Simulation summary

Crystal	Space group	Case	Method	Remark	Classical energy barrier to three-dimensional migration (no ZPE) [eV]	3D diffusion barrier with r2SCAN zero-point correction [eV]
TiSi2	Cmcm	migration of the F interstitial	r2SCAN+rVV10 on rescaled r2SCAN geometries	not checked against measurements	0.73	0.71
NiAl	Pm-3m	migration of the S interstitial	r2SCAN+rVV10 on rescaled r2SCAN geometries	not checked against measurements; the small cell strains the saddle, raising its energy	0.42	0.40
Ir	Fm-3m	migration of the S interstitial	RPBE on rescaled r2SCAN geometries	not checked against measurements; the small cell strains the interstitial, raising its energy; the small cell strains the saddle, raising its energy	1.83	1.82
Ni2Si	Pnma	migration of the C interstitial	RPBE on rescaled r2SCAN geometries	not checked against measurements	1.33	1.29